Formula & Space group & Functional & Remark & Result \\
\hline
LiNiSn & P-62m, #189 & r2SCAN & - & largest atomic moment 0.28 μB; magnetisation 0.05 T; size of the spin polarisation at Fermi level 28 %; lead of parallel spins over the best other order 6 meV per magnetic atom \\
Ni8CrNb15O48 & P1, #1 & r2SCAN+U & the magnetic order is undecided & largest atomic moment 1.78 μB; magnetisation 0.04 T; lead of parallel spins over the best other order -11 meV per magnetic atom \\
Zr4Mn3Fe3Ni2 & Amm2 & r2SCAN & - & largest atomic moment 3.29 μB; magnetisation 0.82 T; size of the spin polarisation at Fermi level 19 %; lead of parallel spins over the best other order 43 meV per magnetic atom \\
La3Ni4O12 & R-3c, #167 & r2SCAN & - & largest atomic moment 0.55 μB; magnetisation 0.05 T; size of the spin polarisation at Fermi level 100 %; lead of parallel spins over the best other order 13 meV per magnetic atom \\